DFT results

## Hf6PtIn2 (P-62m), neutral interstitial B, 27-atom host supercell, chemical potentials taken from the elemental phases
DFT (PBEsol) results
formation enthalpy: 0.28 eV

## SnTe2 (P-3m1), neutral native Te interstitial, tellurium-rich, 27 atoms/cell
rVV10 results
remark: doubtful: it includes the strain energy of another functional's geometry
formation enthalpy: 2.92 eV

## In2Al4PSb5 (P1), neutral antisite In on the Sb sublattice (site 3 of 5), 24-atom host supercell, chemical potentials taken from the elemental phases
PET-OMat-S (machine-learned potential) results
formation enthalpy: 1.91 eV

## CdZnSnSe4 (I-4), neutral interstitial O, 35-atom host supercell, chemical potentials taken from the elemental phases
hybrid DFT (HSE06) results
formation enthalpy: -0.06 eV

## Ba3Ca (Fm-3m), neutral Ca vacancy, 32-atom cell, Ba-rich
DFT (r2SCAN) results
remark: doubtful: it includes the strain energy of another functional's geometry
formation enthalpy: 1.04 eV

## TiBr2I (Amm2), neutral native I interstitial, 32-atom host supercell, chemical potentials taken from the elemental phases
DFT (r2SCAN) results
remark: doubtful: it includes the strain energy of another functional's geometry
formation enthalpy: 1.65 eV

## MgRh2Al (P4/mmm), neutral Mg-on-Al antisite, 32-atom cell, from the pure elements
PET-OMAD-S (machine-learned potential) results
formation enthalpy: 1.63 eV

## HfCoGe (P4/nmm), neutral vacancy on the Co sublattice, 24-atom host supercell, chemical potentials taken from the elemental phases
DFT (PBEsol) results
formation enthalpy: 1.43 eV

## Mg2LaSi2 (I4/mmm), neutral antisite La on the Mg sublattice, 25-atom host supercell, chemical potentials taken from the elemental phases
DFT (r2SCAN) results
formation enthalpy: 0.88 eV

## ScSi2TaO8 (I-4), neutral native O interstitial, 24-atom host supercell, chemical potentials taken from the elemental phases
WC results
remark: doubtful: it includes the strain energy of another functional's geometry
formation enthalpy: 2.38 eV

## Nb2MoRu (P4/mmm), neutral antisite Nb on the Ru sublattice, 32-atom host supercell, chemical potentials taken from the elemental phases
hybrid DFT (HSE06) results
remark: doubtful: it includes the strain energy of another functional's geometry
formation enthalpy: 1.00 eV

## full-Heusler NbNi2Sn, neutral antisite Sn on the Nb sublattice, 32-atom host supercell, chemical potentials taken from the elemental phases
r²SCAN+rVV10 results
formation enthalpy: 1.20 eV